Computed values

InGaZnO4 in a low-density amorphous state at 4.75 g/cm³, O atom (bonded to 1 In and 2 Ga; 3.64 Å from the defect) at interstitial H (charge -1; as H on metal; nearest metals In at 1.9 Å, Zn at 1.9 Å, In at 2.3 Å, Ga at 3.1 Å and In at 3.3 Å); DFT (r2SCAN) (remark: not checked against measurements; a learned potential made the glass; usually not the lowest form at this charge; includes a lasting rearrangement of the glass; without the cell's charged background, about 0.2 eV higher per unit of positive charge; with the core hole its sign may differ); initial-state O 1s core-level binding energy shift relative to the O average in the defect-free film: -0.22 eV; initial-state O 1s core-level binding energy shift relative to the same atom in the defect-free structure: 0.03 eV